Calculated properties

When a (110)-oriented surface of V3Se4 (C2/m, #12) (slab thickness = 9.6 Å) is calculated with r2SCAN (remark: not the ground state), the magnetic moment is 1.0 μB per atom.

We ran r²SCAN+D3(BJ)-ATM on a (010)-oriented surface of TiTaO4 (P2/c, #13) (slab thickness = 16.9 Å) and found that its work function is 4.1 eV.

We ran vdW-DF2 on Li9MgCo2O3 (P-3m1, #164) and found that its magnetic moment is 0.2 μB per atom.

When the (100) surface of BaLaNO (Pca21) (7.4 Å film) is calculated with r²SCAN+D3(BJ), the ionization energy is 2.0 eV.

When a (110)-oriented surface of Heusler NbCo2Al (Fm-3m, #225) (slab thickness = 4.2 Å) is calculated with HSE06, the magnetic moment is 0.5 μB per atom.

We ran PBEsol on Ba2ScTiO6 (Fm-3m, #225) and found that its bulk modulus is 151 GPa.

When a (110)-oriented surface of Ti4TaAl5 (P4/mmm, #123) (slab thickness = 4.0 Å) is calculated with HISS, the work function is 4.1 eV.

We ran rVV10 on an atomically thin sheet of PbSnSe2 (remark: doubtful) and found that its ionization energy is 5.7 eV.

We ran PBEsol on Sr substituting for Ba (next to 8 As and 6 Pd) in Ba2Pd3As3 (Immm) (1 in 8) and found that its density of states within about 0.4 eV of the Fermi level is 0.378 states/eV per atom.

We ran MACE-MPA-0 (machine-learned potential) on BaGeP2 (I-42d, #122) and found that its bulk modulus is 51 GPa.

When a (110)-oriented surface of MnCo5Ga4 (P4/mmm, #123) (slab thickness = 8.0 Å) is calculated with HSE06, the density of states within about 0.2 eV of the Fermi level is 0.204 states/eV per atom, the spin polarisation near the Fermi level is 22.97 % and the largest spin moment on one atom is 3.960 μB.

When Zn substituting for In (5-fold site) in Mg3In2O6 (R3m) (1 in 6) is calculated with r2SCAN, the net spin moment of the cell is 1 μB and the largest spin moment on one atom is 0.651 μB.

When a (11-20) film of HgBiAs (about 8 Å thick, with In for the outermost Hg) is calculated with v2-sregTM, the work function is 3.8 eV.

We ran PBEsol on a (110)-oriented surface of Ca2LaRh (Cmcm, #63) (slab thickness = 3.7 Å) and found that its density of states within about 0.2 eV of the Fermi level is 0.961 states/eV per atom.

When neutral antisite Pt on the La sublattice (PtLa) in La2NiPtO6 (C2/m, #12) (cell size N_atoms = 30) is calculated with PBEsol (remark: not the ground state; doubtful: the moment doesn't fit the electron count, so bands are partly filled on this k-mesh), the net spin moment of the cell is 5.544 μB and the largest spin moment on one atom is 1.372 μB.

When Hg on the Ag site (HgAg) in Mg4PdAg2 (R-3m, #166) (site fraction 1/8) is calculated with AM05, the density of states within about 0.4 eV of the Fermi level is 0.323 states/eV per atom.

We ran HSE06 on a (100)-oriented surface of RuPtNi2 (I-4m2, #119) (slab thickness = 5.4 Å) and found that its work function is 5.2 eV.

When a (11-20)-oriented surface of CoNi2Cu (R-3m, #166) (slab thickness = 4.9 Å) is calculated with r²SCAN+rVV10, the work function is 4.5 eV.

When SrLaCuSe3 (P21/m) is calculated with HISS+SOC, the electron effective mass is 0.46 electron masses.

When the (110) surface of VW2GeSi5 (I4mm) (4.5 Å film) is calculated with r²SCAN+SOC, the density of states within about 0.2 eV of the Fermi level is 0.546 states/eV per atom.

We ran r2SCAN on a (10-10)-oriented surface of Sc2Co3Si (P6_3/mmc, #194) (slab thickness = 12.9 Å) and found that its density of states within about 0.2 eV of the Fermi level is 0.925 states/eV per atom.

We ran HSE06 on SrY2O4 (Cmcm, #63) and found that its formation energy is -3.4 eV per atom.

When Sc2ZrAlSi (P4/mmm) is calculated with r2SCAN, the density of states within about 0.4 eV of the Fermi level is 0.459 states/eV per atom, the shear modulus (Hill average) is 49.49 GPa, the Young's modulus (Hill average) is 121.7 GPa, the elastic constant C11 is 198.2 GPa, the elastic constant C12 is 5.82 GPa and the elastic constant C13 is 8.79 GPa.

When a (100)-oriented surface of IrSi (P2_1/c, #14) (slab thickness = 16.8 Å) is calculated with HSE06, the density of states within about 0.2 eV of the Fermi level is 0.194 states/eV per atom.